Calculated properties

Sn7SiGe8 (P1), neutral Ge vacancy (site 6 of 8), 32-atom cell, from the pure elements | HSE06 hybrid DFT (remark: doubtful: it includes the strain energy of another functional's geometry) | defect formation enthalpy ΔH_f: 2.5 eV
Sc2Zn (100) surface (Pnma), 9.2 Å film | GGA-PBEsol | electronic density of states near the Fermi level (within about 0.2 eV): 1.040 states/eV per atom
WMo2STe3Se2 (Cm) | HSE12 | calculated VBM–CBM gap: 1.6 eV
Ga2Al5P7 (R3m) | r2SCAN meta-GGA | cell parameter a: 3.869 Å | cell length c: 66.33 Å
K2Na3LiNi2O4 (C222) | GGA-PBEsol | density: 3.048 g cm⁻³ | average distance from each atom to its closest neighbor: 2.110 Å | cell parameter a: 6.336 Å | b: 9.090 Å | cell length c: 6.347 Å | average distance from Na to its 4 nearest neighbors: 2.353 Å
Mg3Y2 (P4/mmm) | HSE06 hybrid DFT (remark: doubtful: it includes the strain energy of another functional's geometry) | heat of formation: -0.1 eV/atom
Al4Te3SSe2 (Cm) | r2SCAN meta-GGA | V/N: 32 Å³ per atom
Y5Sc4In4 (P-1), Ti(Sc), 1 in 8 | HSE06 hybrid DFT (remark: doubtful: it includes the strain energy of another functional's geometry) | substitution energy: 0.6 eV
Cs2RuCl6 (Fm-3m), (110) surface, 10.7 Å film | SevenNet-l3i5 (machine-learned potential) | surface energy per unit area: 0.1 J m-2
RbGaPH (11-20) surface (P3m1), 7.9 Å film | r²SCAN+D3(BJ) | ionization potential: 3.8 eV
La4Ni3O8 (Fmmm), P substituting for O (site 1 of 3), 1 in 16 | HISS (remark: doubtful: the cells may be in different spin or electronic states, so their differences needn't come from the stated change) | total magnetization of the cell: 3 μ_B
Ga2PAs (P4/mmm) | GGA-PBEsol | stiffness matrix element C33: 171.5 GPa | stiffness matrix element C44: 16.95 GPa | Poisson's ratio from the Hill-averaged bulk and shear moduli: 0.355 | longitudinal wave speed c_L in a polycrystal: 4.712 km s⁻¹ | aggregate shear-wave velocity V_S: 2.231 km s⁻¹ | θ_D^el: 287.3 K